First-principles data

crystal & system & theory & remark & A_iso(¹¹⁵In) [MHz] & smallest-magnitude principal value of the ¹¹⁵In hyperfine tensor [MHz] & principal hyperfine parameter Aii of ¹¹⁵In (second largest in magnitude) [MHz] & largest-magnitude principal value of the ¹¹⁵In hyperfine tensor [MHz] \\
\hline
a-InGaZnO4 cooled at a rate of 3 × 10¹² K/s & In atom (neighbours O at 2.05, 2.14, 2.29 and 2.41 Å; nearest metal Ga at 3.03 Å; 2.38 Å from the defect) with the most spin in its sphere at an O vacancy holding one H (charge 0; as H on metal; the missing O was bonded to 2 In, 1 Ga and 1 Zn; nearest metals In at 1.6 Å, Ga at 2.3 Å, Zn at 2.3 Å, In at 2.4 Å and Ga at 3.4 Å) & HSE06 on r2SCAN geometries & not checked against measurements; a learned potential made the glass; it may ionize in a larger cell; this method's Ga and In couplings were 30 to 70% too small in two measured radicals; the isotropic part lacks core polarization; this form is never the stable one in HSE06 & 7454 & 7346 & 7352 & 7664 \\